LaPd7Zn5 (space group Imm2, orthorhombic) by r²SCAN -> reflectivity (450 nm) 52 %, reflectivity (550 nm) 55 %, reflectivity (633 nm) 56 %, reflectivity (650 nm) 56 %
CaMg2Au4Al (space group R-3m, rhombohedral) by r²SCAN -> reflectivity (450 nm) 71 %, reflectivity (550 nm) 66 %, reflectivity (633 nm) 69 %, reflectivity (650 nm) 70 %